DFT results

Formula, Case, Method, Remark, "Reaction energy per O atom for H2O(g) → O* + H2(g), negative if exothermic [eV]"
layer of atomic O on the N-terminated ε-TaN(10-11) surface, O areal density 9.5 atoms nm⁻², rev-vdW-DF2, "this method missed its lab check on pure metals; the layer reconstructs the surface, and other reconstructions may be lower; metastable, as a structure with a displaced host atom lies lower", -1.33
layer of atomic O on the ferromagnetic Co(0001) surface, O areal density 4.2 atoms nm⁻², BEEF-vdW on rescaled rev-vdW-DF2 geometries, the same calculation in rev-vdW-DF2 missed its lab check on pure metals, -0.12